r2SCAN with semicore states predicts that a Zn atom (bonded to 4 O at 1.85 to 2.03 Å) in low-density amorphous InGaZnO<sub>4</sub> (4.75 g/cm³) (defect-free, quenched sample 7) (remark: such values missed their lab check; a learned potential made the glass) has a quadrupole coupling C_Q of ⁶⁷Zn of -30.3 MHz.
HSE06 on r2SCAN geometries predicts that a Zn atom (bonded to 3 O; to 4 O without the defect; 2.00 Å from the defect) at an O vacancy (charge 0; the missing O was bonded to 4 Zn; nearest metals Zn at 1.7 Å, Zn at 1.8 Å, Zn at 2.0 Å, Zn at 2.1 Å and Zn at 2.8 Å) in amorphous oxide with a metal composition of In:Ga:Zn = 1:1:4 (remark: such values missed their lab check; a learned potential made the glass) has a quadrupole coupling C_Q of ⁶⁷Zn of 22.5 MHz.